## silver tin chloride (Ag2SnCl6) [R-3, #148]
r2SCAN+rVV10 results
in-plane electron effective mass m*_ab: 0.73 m₀
electron effective mass m_e* along the c direction: 0.66 m₀

## cesium lead copper fluoride (Cs3Pb2CuF9) [C2/m, #12]
r2SCAN results
effective electron mass at 3° to the [101] direction: 2.8 m₀
electron m* (∥ b): 6.2 m₀
effective electron mass at 16° to the [10−1] direction: 42 m₀

## CaMnGe2O7 [C2]
r2SCAN+U results
effective electron mass at 25° to the [101] direction: 0.70 m₀
electron m* (∥ b): 1.4 m₀
effective electron mass at 4° to the [10−1] direction: 29 m₀

## KSrBP2O8 [Cc, #9]
r2SCAN results
effective mass of electrons along the ab-plane normal: 0.52 m₀
electron effective mass along a: 0.56 m₀
electron m* (∥ b): 0.57 m₀

## cesium potassium tin bromide (CsK2Sn2Br7) [Imm2, #44]
r2SCAN+rVV10 results
electron effective mass along a: 0.13 m₀
electron effective mass m_e* along the c direction: 1.5 m₀

## barium cadmium gallium oxide (BaCdGa4O8) [Imm2, #44]
r2SCAN results
electron m* (∥ b): 0.31 m₀
electron effective mass m_e* along the c direction: 0.32 m₀
electron effective mass along a: 0.33 m₀

## thallium thorium bromide (Tl2ThBr6) [P21/c, #14]
r2SCAN+rVV10 results
effective mass m_n* for electrons 4° away from the c axis: 4.7 m₀
electron effective mass m* along a direction tilted 4° from the reciprocal axis a*: 13 m₀
electron m* (∥ b): 14 m₀

## bismuth gallium telluride (BiGaTe) [Cm, #8]
r2SCAN+rVV10 results
effective electron mass at 10° to the [101] direction: 0.23 m₀
electron m* (∥ b): 0.42 m₀
effective mass m_n* for electrons 21° away from the c axis: 0.49 m₀

## Ge2IF3 [C2221, #20]
r2SCAN+rVV10 results
electron effective mass m_e* along the c direction: 0.59 m₀
electron effective mass along a: 0.70 m₀
electron m* (∥ b): 4.6 m₀

## calcium rhodium hydride (Ca2RhH5) [I4mm, #107]
r2SCAN results
in-plane electron effective mass m*_ab: 0.92 m₀
electron effective mass m_e* along the c direction: 0.49 m₀

## sodium iron titanium oxide (NaFeTi3O8) [Cm, #8]
r2SCAN+U results
electron m* (∥ b): 6.5 m₀
effective mass m_n* for electrons 9° away from the c axis: 12 m₀
electron effective mass m* along a direction tilted 9° from the reciprocal axis a*: 14 m₀

## SrFe(TeO3)2 [C2/c, #15]
r2SCAN+U results
effective electron mass at 10° to the [10−1] direction: 2.7 m₀
effective electron mass at 3° to the [101] direction: 5.8 m₀
electron m* (∥ b): 7.9 m₀

## potassium mercury titanium oxide (K2HgTiO4) [C2, #5]
r2SCAN results
electron effective mass m_e* at 5° from the (001) normal: 0.81 m₀
electron effective mass m_e* at 5° from a: 1.2 m₀
electron m* (∥ b): 1.3 m₀

## barium praseodymium protactinium sulfide (Ba2PrPaS6) [P21/c, #14]
r2SCAN+rVV10 results
electron effective mass m_e* at 7° from a: 45 m₀

## CrTi5(PO4)6 [P1, #1]
r2SCAN+U results
electron effective mass along [111]: 8.7 m₀

## Cr(SeO3)F [P-1]
r2SCAN+U results
electron effective mass along a: 0.79 m₀
effective mass m_n* for electrons 4° away from the c axis: 2.5 m₀
effective mass of electrons (4° from the normal to the a–c plane): 9.9 m₀